Calculated properties

When LaZrCo$_2$Si$_2$ (space group P-3m1, trigonal) is calculated with GGA-PBEsol, the lowest optical phonon frequency at Γ (imaginary shown as negative) is 91.40 cm-1.
We ran PET-OMat-S (machine-learned potential) on dizirconium silicide (space group I4/mcm, tetragonal) (+0.8% equibiaxial strain in (001)) and found that its lowest optical phonon frequency at Γ (imaginary shown as negative) is 138.8 cm-1.
We ran MACE-MPA-0 (machine-learned potential) on calcium zirconate (space group R-3c, rhombohedral) and found that its lowest optical phonon frequency at Γ (imaginary shown as negative) is -133.4 cm-1.
When Al$_5$As$_4$Sb (space group R3m, rhombohedral) is calculated with PET-OMAD-S (machine-learned potential), the lowest optical phonon frequency at Γ (imaginary shown as negative) is 42.57 cm-1.
We ran GGA-PBEsol on CdZnSi$_2$SbP$_3$ (space group P1, triclinic) (at p = 2 GPa) and found that its lowest optical phonon frequency at Γ (imaginary shown as negative) is 60.97 cm-1.
We ran PET-MAD-S 1.6 (machine-learned potential) on ZnHfN$_2$ (space group R-3m, rhombohedral) and found that its lowest optical phonon frequency at Γ (imaginary shown as negative) is 74.63 cm-1.
We ran PET-OMAD-S (machine-learned potential) on MgZn$_3$Se$_3$Te (space group P3m1, trigonal) (under biaxial strain of +1% in the (11-20) plane, other dimensions fixed) and found that its lowest optical phonon frequency at Γ (imaginary shown as negative) is 36.99 cm-1.
When sodium tetraselenophosphate (space group Pmn2$_1$, orthorhombic) (same cell size and shape as Ag$_3$PSe$_4$) is calculated with GGA-PBEsol, the lowest optical phonon frequency at Γ (imaginary shown as negative) is 13.36 cm-1.
We ran PET-OMat-S (machine-learned potential) on AgCu$_2$AuSn$_2$ (space group I4mm, tetragonal) (shear strain of +5.4% between the [110] and [001] directions) (remark: doubtful: the result may have an error that comes from the set-up or the analysis) and found that its lowest optical phonon frequency at Γ (imaginary shown as negative) is 46.45 cm-1.
When Mg2Cd3HgSe6 (space group P3m1) is calculated with PET-OMat-S (machine-learned potential), the lowest optical phonon frequency at Γ (imaginary shown as negative) is 19.27 cm-1, the direction-averaged lattice contribution to the thermal conductivity at 300 K is 2.583 W m⁻¹ K⁻¹, the lattice contribution to the thermal conductivity normal to the c axis at 300 K is 3.015 W m⁻¹ K⁻¹, the c-axis κ$_{lat}$ at 300 K is 1.720 W m⁻¹ K⁻¹ and the Tr(κ$_L$)/3 at 300 K with zero isotopic mass variance is 2.640 W m⁻¹ K⁻¹.
We ran GGA-PBEsol on Ba$_2$ReH$_7$ (space group Cm, monoclinic) (+1.6% equibiaxial strain in (001)) and found that its lowest optical phonon frequency at Γ (imaginary shown as negative) is -66.03 cm-1, its orientationally averaged electronic relative permittivity ε$_r$,∞ is 4.689 and its direction-averaged n(0) is 2.165.
When K4Na2PAs (space group P-6m2) is calculated with r²SCAN, the lowest optical phonon frequency at Γ (imaginary shown as negative) is 60.56 cm-1.